DFT results

Formula  Space group  Theory  Result
Ag₂BaPt  R3m  r2SCAN  field gradient Vzz (Pt) 24.9 ×10²¹ V/m²; field gradient's asymmetry (Pt) 0.00
Au₂Ga₄Sr₃  C2/m  r2SCAN  field gradient Vzz (Au) 38.2 ×10²¹ V/m²; field gradient's asymmetry (Au) 0.35; quadrupole coupling size (Au) 505 MHz; highest NQR line (Au) 257 MHz
AgBa₆In  I4/mmm  r2SCAN  field gradient Vzz (Ag) 2.40 ×10²¹ V/m²; field gradient's asymmetry (Ag) 0.00; field gradient Vzz (In) 3.34 ×10²¹ V/m²; field gradient's asymmetry (In) 0.00; quadrupole coupling size (In) 62.3 MHz; highest NQR line (In) 10.4 MHz
Gd₂IrLiO₆  P2₁/c  r2SCAN  field gradient Vzz (Ir) 22.7 ×10²¹ V/m²; field gradient's asymmetry (Ir) 0.33; quadrupole coupling size (Ir) 448 MHz; highest NQR line (Ir) 228 MHz
ScIr2SiB  I4mm  r2SCAN  field gradient Vzz (Ir) 11.5 ×10²¹ V/m²; field gradient's asymmetry (Ir) 0.47
Cl₈IrNa₂Tl  P2/m  r²SCAN+rVV10  field gradient Vzz (Ir) -17.9 ×10²¹ V/m²; field gradient's asymmetry (Ir) 0.08; quadrupole coupling size (Ir) 352 MHz; highest NQR line (Ir) 176 MHz
Fe₄IrZr₅  P4/mmm  r2SCAN  field gradient Vzz (Ir) -12.9 ×10²¹ V/m²; field gradient's asymmetry (Ir) 0.00; quadrupole coupling size (Ir) 254 MHz; highest NQR line (Ir) 127 MHz
Ag₂Cl₆HgK₂  C2/m  r²SCAN+rVV10  field gradient Vzz (Hg) -33.9 ×10²¹ V/m²; field gradient's asymmetry (Hg) 0.03; quadrupole coupling size (Hg) 317 MHz; highest NQR line (Hg) 158 MHz
Cu₂PtZn₅  I4/mmm  r2SCAN  field gradient Vzz (Pt) -0.96 ×10²¹ V/m²; field gradient's asymmetry (Pt) 0.00
Hf₃Pd₂Pt  P2₁/m  r2SCAN  field gradient Vzz (Pt) 29.7 ×10²¹ V/m²; field gradient's asymmetry (Pt) 0.10
Br₄HgRa  I4₁/amd  r²SCAN+rVV10  field gradient Vzz (Hg) -10.7 ×10²¹ V/m²; field gradient's asymmetry (Hg) 0.00; quadrupole coupling size (Hg) 101 MHz; highest NQR line (Hg) 50.3 MHz
Ge₂HfPt₄Sc  Amm2  r2SCAN  field gradient Vzz (Hf) 11.2 ×10²¹ V/m²
AuRhS₂  P2/c  r2SCAN  field gradient Vzz (Au) -39.8 ×10²¹ V/m²; field gradient's asymmetry (Au) 0.21; quadrupole coupling size (Au) 526 MHz; highest NQR line (Au) 265 MHz
GeHgLa  C2/m  r2SCAN  field gradient Vzz (Hg) 10.1 ×10²¹ V/m²; field gradient's asymmetry (Hg) 0.70
Nb2IrSe6  C2/m  r²SCAN+rVV10  field gradient Vzz (Ir) 8.32 ×10²¹ V/m²; field gradient's asymmetry (Ir) 0.57; quadrupole coupling size (Ir) 164 MHz; highest NQR line (Ir) 86.5 MHz
AuCa₃Sn₂  P4/mmm  r2SCAN  field gradient Vzz (Au) 11.4 ×10²¹ V/m²; field gradient's asymmetry (Au) 0.00; quadrupole coupling size (Au) 150 MHz; highest NQR line (Au) 75.1 MHz
Y2AgAu2  P4/mbm  r2SCAN  field gradient Vzz (Au) 17.4 ×10²¹ V/m²; field gradient's asymmetry (Au) 0.24
Pt₄SnSr  F-43m  r2SCAN  field gradient Vzz (Pt) -28.4 ×10²¹ V/m²; field gradient's asymmetry (Pt) 0.00
Ge₃Ir₂Tb₃  Cmcm  r2SCAN  field gradient Vzz (Ir) 26.7 ×10²¹ V/m²; field gradient's asymmetry (Ir) 0.08; quadrupole coupling size (Ir) 527 MHz; highest NQR line (Ir) 264 MHz
cinnabar-type HgSe  -  r²SCAN+rVV10  field gradient Vzz (Hg) -51.1 ×10²¹ V/m²; field gradient's asymmetry (Hg) 0.10; quadrupole coupling size (Hg) 478 MHz; highest NQR line (Hg) 240 MHz
OsBe3  I4/mmm  r2SCAN  field gradient Vzz (Os) -53.7 ×10²¹ V/m²; field gradient's asymmetry (Os) 0.00; quadrupole coupling size (Os) 1117 MHz; highest NQR line (Os) 559 MHz
HfRhPt6  P4/mmm  r2SCAN  field gradient Vzz (Hf) -4.13 ×10²¹ V/m²; quadrupole coupling size (Hf) 337 MHz; highest NQR line (Hf) 72.2 MHz
Pd₄PtY  C2/m  r2SCAN  field gradient Vzz (Pt) 20.3 ×10²¹ V/m²; field gradient's asymmetry (Pt) 0.05
AgAu₆Pt  P4/mmm  r2SCAN  field gradient Vzz (Pt) 1.39 ×10²¹ V/m²; field gradient's asymmetry (Pt) 0.00